Boltzmann equation in r2SCAN gives brownmillerite-type dicalcium aluminate a relative coherence contribution to the lattice thermal conductivity at 300 K (r2SCAN) of 16.1 %, a κL anisotropy (max/min) at 300 K from the r²SCAN phonon BTE of 1.33, a minimum over directions of the lattice thermal conductivity κl at 300 K from r2SCAN Boltzmann transport of 4.67 W m⁻¹ K⁻¹, a mode-averaged phonon linewidth normalized by frequency at 300 K with the r2SCAN meta-GGA of 3.3 % and a mean κ_lat at T = 300 K obtained by solving the phonon Boltzmann equation with r2SCAN force constants of 5.46 W m⁻¹ K⁻¹.
Boltzmann equation in r2SCAN predicts that AgCuCdSiS4 (I-4) has a relative coherence contribution to the lattice thermal conductivity at 300 K (r2SCAN) of 7.70 %, a κL anisotropy (max/min) at 300 K from the r²SCAN phonon BTE of 1.39, a minimum over directions of the lattice thermal conductivity κl at 300 K from r2SCAN Boltzmann transport of 1.28 W m⁻¹ K⁻¹, a mode-averaged phonon linewidth normalized by frequency at 300 K with the r2SCAN meta-GGA of 4.1 % and a mean κ_lat at T = 300 K obtained by solving the phonon Boltzmann equation with r2SCAN force constants of 1.62 W m⁻¹ K⁻¹.
Boltzmann equation in r2SCAN predicts that stannite-type copper zinc germanium sulfide has a relative coherence contribution to the lattice thermal conductivity at 300 K (r2SCAN) of 1.78 %, a κL anisotropy (max/min) at 300 K from the r²SCAN phonon BTE of 1.15, a minimum over directions of the lattice thermal conductivity κl at 300 K from r2SCAN Boltzmann transport of 8.39 W m⁻¹ K⁻¹, a mode-averaged phonon linewidth normalized by frequency at 300 K with the r2SCAN meta-GGA of 2.4 % and a mean κ_lat at T = 300 K obtained by solving the phonon Boltzmann equation with r2SCAN force constants of 9.20 W m⁻¹ K⁻¹.
Boltzmann equation in r2SCAN predicts that perovskite scandium chromite has a relative coherence contribution to the lattice thermal conductivity at 300 K (r2SCAN) of 10.58 % and a mode-averaged phonon linewidth normalized by frequency at 300 K with the r2SCAN meta-GGA of 2.1 %.